Crystal; Symmetry; Theory; VRH shear modulus G [GPa]; VRH Young's modulus [GPa]; Maximum phonon frequency at Γ (simulation cell) [cm⁻¹]; Mixing energy relative to GaAlSb2 and GaAlAs2 in the P-4m2 structure [meV per atom]
GaAlSbAs; I212121; PET-MAD-S 1.6 (machine-learned potential); 33.84; 85.01; 351.3; 18.42